* Cu (Fm-3m), ordered alloy with Te on 1 of 16 Cu sites, neutral Cu15Te cell of symmetry Im-3m, in tension along [110], other stresses relaxed: DFT (r2SCAN) separation of the neighboring copper atoms pulled apart most under tensile loading to 8.8% strain 2.795 Å, separation of the neighboring copper atoms pulled apart most under tensile loading to 10% strain 2.842 Å